First-principles data

Task: estimate the r2SCAN+SOC result for a (1 0 1) slab of Zn3La2Ba (P4/mmm, #123) (14.3 Å thin film) (remark: doubtful: it includes the strain energy of another functional's geometry).
Answer: surface energy 0.87 J/m²

Q: What does TM give for a (1 0 0) slab of Pd2Ca2Sr (P4/mbm, #127) (3.9 Å thin film) (remark: doubtful: it includes the strain energy of another functional's geometry)?
A: The surface energy is 0.82 J/m².

Task: estimate the MACE-MPA-0 (machine-learned potential) result for a (0 0 1) slab of SrSeO4 (strontium selenate) (P2_1/c, #14) (6.9 Å thin film).
Answer: surface energy 0.38 J/m²

Q: What does r2SCAN give for a (1 1 0) slab of SnAu3Ag (C2/c, #15) (9.1 Å thin film) (remark: doubtful: it includes the strain energy of another functional's geometry)?
A: The surface energy is 0.60 J/m².

Q: What does r2SCAN+SOC give for a (1 0 0) slab of InTlF3 (I4/mmm, #139) (8.6 Å thin film)?
A: The surface energy is 0.32 J/m².

Q: What does HSE06 give for a (10-10) slab of Cs2SnCl6 (cesium tin(IV) chloride) (P-3m1, #164) (12.5 Å thin film)?
A: The surface energy is 0.09 J/m².

Q: What does PET-OMat-S (machine-learned potential) give for the (010) surface of LiCNS (Pnma) (3.6 Å film)?
A: The surface energy is 0.05 J/m².

Q: What does r2SCAN give for a (1 0 0) slab of Ir5Mo (C2/m, #12) (12.2 Å thin film)?
A: The surface energy is 3.12 J/m².

Task: estimate the LDA result for a (1 1 0) slab of GaPdY2 (Fm-3m, #225) (12.4 Å thin film).
Answer: surface energy 1.16 J/m²

Task: estimate the MACE-MPA-0 (machine-learned potential) result for a (11-20) slab of SnCuPdCo (P3m1, #156) (3.9 Å thin film).
Answer: surface energy 0.96 J/m²

Q: What does LDA give for a (1 1 0) slab of GaNi2V (P4/mmm, #123) (7.4 Å thin film) (remark: doubtful: it includes the strain energy of another functional's geometry)?
A: The surface energy is 2.33 J/m².

Task: estimate the SCAN+rVV10 result for the (100) surface of ScPt2Zn (I-4m2) (7.6 Å film) (remark: doubtful: it includes the strain energy of another functional's geometry).
Answer: surface energy 2.10 J/m²